Simulation summary

## non-crystalline InGaZnO₄, O atom (bonded to 2 In and 1 Zn; 3.27 Å from the defect) at interstitial H (charge +1; as a hydroxyl; nearest metals Ga at 2.5 Å, In at 2.6 Å, In at 2.7 Å, In at 2.9 Å and Ga at 2.9 Å)
DFT-r2SCAN results
remark: such values missed their lab check; a learned potential made the glass; includes a lasting rearrangement of the glass
quadrupole coupling C_Q of ¹⁷O: 5.58 MHz
field-gradient asymmetry η: 0.14